Computed values

Compound; Symmetry; System; Method; Result
Mg2SnSiO6; R3; -; DFT-PBE; "shear modulus (Hill average) 88.50 GPa; Young's modulus (Hill average) 223.0 GPa; elastic constant C11 330.4 GPa; elastic constant C12 126.8 GPa; elastic constant C13 65.14 GPa"
tetragonal In2PAs; No. 115; +0.75% [001] uniaxial strain; GFN1-xTB (tight binding); volume 27.3 Å³/atom
HfZrTiSe6; -; free-standing 2D crystal; LAK; electron affinity 5.17 eV
rhombohedral La2FeScO6; No. 148; +1.5% [0001] uniaxial strain; PET-OMat-S (machine-learned potential); "energy relative to the unstrained cell 1.811 meV/atom; uniaxial stress, positive in tension 2.997 GPa"
Al5P4As; I-4; -3% biaxial strain in the (001) plane, other dimensions held; DFT-PBEsol; static dielectric constant 10.4
rhombohedral GeAs2S2Te2; No. 160; -; rev-vdW-DF2; "density 5.401 g/cm³; mean distance to the nearest neighbour 2.701 Å; lattice constant a 3.892 Å; lattice constant c 38.09 Å; mean distance from the As site to its first shell of neighbours 2.732 Å"
tetragonal Ni2AsBr; No. 115; +1.2% [100] uniaxial strain; WC; "energy relative to the unstrained cell 0.478 meV/atom; uniaxial stress, positive in tension 0.795 GPa"
orthorhombic InAgO; No. 28; +1.6% [010] uniaxial strain; rev-vdW-DF2; "lattice constant a 6.860 Å; lattice constant b 4.083 Å; lattice constant c 8.194 Å; density 6.908 g/cm³; mean distance to the nearest neighbour 2.150 Å; shortest distance from In to its first shell of neighbours 2.163 Å"